First-principles data

When TiRh4Zn2Ga in P4/mmm is calculated with PBEsol+DMFT, the largest screened d-shell local moment in the paramagnetic phase is 0.030 μB, the maximum equal-time d-shell moment is 1.526 μB and the quasiparticle mass enhancement 1/Z is 1.116.
When Zr3Ti3Al2Si in P-62m (lattice parameters set to Zr3Ti3Sn2Si values) is calculated with PBEsol+DMFT, the largest screened d-shell local moment in the paramagnetic phase is 0.230 μB, the maximum equal-time d-shell moment is 1.646 μB and the quasiparticle mass enhancement 1/Z is 1.126.